Calculated properties

crystal & symmetry & case & functional & remark & result \\
\hline
sodium rhodium selenide NaRhSe$_{2}$ & R-3m, No. 166 & (11-20) surface, 5.7 Å slab & DFT (r2SCAN) & - & γ$_{surf}$ 0.90 J/m² \\
Pt$_{5}$S$_{4}$Se$_{6}$ & P3m1, No. 156 & neutral selenium antisite on the platinum site (site 2 of 5), 60-atom supercell, referenced to the pure elements & r2SCAN+D3(BJ) & - & ΔE$_{f}$ 2.14 eV \\
Ca$_{4}$PtAu intermetallic & P4/mmm, No. 123 & - & hybrid DFT (HSE06) & doubtful: it includes the strain energy of another functional's geometry & formation energy from the elements -0.63 eV atom⁻¹ \\
Ni3GeSi & P-6m2 & (11-20) surface, 7.6 Å film & DFT (PBEsol) & - & electronic density of states near the Fermi level (within about 0.2 eV) 0.527 states/eV per atom \\
hafnium molybdenum silicide HfMoSi$_{4}$ & P4/mmm, No. 123 & (110) surface, 9.1 Å slab & WC & doubtful: it includes the strain energy of another functional's geometry & γ$_{surf}$ 1.96 J/m² \\
Ni3Sn-type La3Al & P63/mmc & (0001) surface, 13.4 Å film & DFT (r2SCAN) & - & average nearest-neighbor distance 3.254 angstrom; z$_{max}$ − z$_{min}$ of the slab's atomic positions 10.87 angstrom; smallest interatomic separation 3.228 angstrom \\
yttrium scandium niobium germanide YScNb$_{2}$Ge$_{2}$ & P4mm, No. 99 & neutral hydrogen interstitial, 24-atom supercell & vdW-DF-cx & - & electronic density of states near the Fermi level (within about 0.4 eV) 0.693 states/eV per atom \\
LaIr intermetallic & P6$_{3}$/mmc, No. 194 & - & DFT (r2SCAN) & - & volume per atom 25.1 Å3/atom \\
Ce$_{2}$Pt$_{2}$In intermetallic & P4/mbm, No. 127 & - & DFT (r2SCAN) & - & formation energy from the elements -1.10 eV atom⁻¹ \\
Sc2Au6In & C2/m & - & DFT (r2SCAN) & - & smallest interatomic separation 2.852 angstrom \\
Cs3KV4N8 & P-4m2 & - & DFT (PBEsol) & - & alloy formation enthalpy from the Fd-3m parent compounds CsVN$_{2}$ and KVN$_{2}$ -1.161 meV atom⁻¹ \\
Ba$_{2}$BiLi$_{2}$Sb & P-6m2, No. 187 & (11-20) surface, 9.8 Å slab & DFT-LDA & - & conduction band minimum below the vacuum level 2.77 eV \\